1. Zr19NiBr19 (space group R-3, No. 148): r2SCAN+rVV10 formation energy from the elements -1.08 eV atom⁻¹
2. YPd2Sb (space group Fm-3m): r²SCAN crystallographic density D_x 9.05 g cm⁻³, energy relative to competing phases 120 meV/atom, atomization energy per atom 4.61 eV atom⁻¹, total density of states (TDOS) at E_F 0.29 per eV per atom
3. (10-14) beryllium dichloride surface (space group R3m, No. 160): r2SCAN+rVV10 (remark: may be polar) surface energy γ 0.18 J/m²
4. MnCu3P2 (space group R-3m), (01-12) surface: r²SCAN work function Φ 4.89 eV